compound, space group, functional, remark, formation energy [eV/atom]
Zn₇S₅SeTe, "R3m, no. 160", optPBE-vdW, doubtful: it includes the strain energy of another functional's geometry, -0.79
Hg₂AgSb, "Amm2, no. 38", PET-MAD-S 1.6 (machine-learned potential), doubtful, 0.12
SiCN₂, "Pmn2₁, no. 31", RPA@r2SCAN, -, 0.02
Mg₅Zn₂Se₃Te₄, "R3m, no. 160", DFT-r2SCAN, -, -1.07
Ba2SrPbS4, P2/m, DFT-PBEsol, -, -1.75
L12 TaRh3, Pm-3m, DFT-PBEsol, -, -0.62
Mg₃PtAu₂, "P4/mmm, no. 123", DFT (LDA), doubtful: it includes the strain energy of another functional's geometry, -0.71
RbSmO2, R-3m, DFT-PBEsol, -, -2.52
Mg₄CoCu₃, "P4/mmm, no. 123", SevenNet-0 (machine-learned potential), -, -0.04
In₅SbSe₉, "P31m, no. 157", SCAN+rVV10, -, -0.55
NiAg₆Al, "P4/mmm, no. 123", DFT-r2SCAN, -, 0.09
CuAu-ordered InGaSb₂, -, SevenNet-l3i5 (machine-learned potential), -, -0.12